DFT results

Calculations on Cu2HgSnS4 in I-42m (+1.5% biaxial strain in the (001) plane, other dimensions held) with DFT (r2SCAN) yield an energy relative to the unstrained cell of 4.424 meV/atom and a mean in-plane stress, positive in tension of 2.142 GPa.
With PET-MAD-S 1.6+D3(BJ) (machine-learned potential), we obtain for BN4PSi in R3, #146 (+3% (10-10) biaxial strain) an energy relative to the unstrained cell of 29.27 meV/atom and a mean in-plane stress, positive in tension of 12.87 GPa.